Simulation summary

Within r2SCAN+rVV10, barium erbium chloride (Ba$_{2}$ErCl$_{7}$) (P2$_{1}$/c, No. 14) is found to have a largest acousto-optic figure of merit for longitudinal sound of 10.55 10⁻¹⁵ s³/kg, a largest Brillouin figure n⁷p²/ρv of 215.7 10⁻⁹ m² s/kg, a change of the mean refractive index with pressure of 16.11 10⁻³ per GPa and a largest stress-optic coefficient of 3.30 per TPa.
GeS$_{4}$Tl$_{2}$ (P2$_{1}$/c, No. 14) was studied in r2SCAN+rVV10, where its largest acousto-optic figure of merit for longitudinal sound equals 263.81 10⁻¹⁵ s³/kg, its largest Brillouin figure n⁷p²/ρv equals 3614.9 10⁻⁹ m² s/kg, its change of the mean refractive index with pressure equals 81.97 10⁻³ per GPa and its largest stress-optic coefficient equals 54.4 per TPa.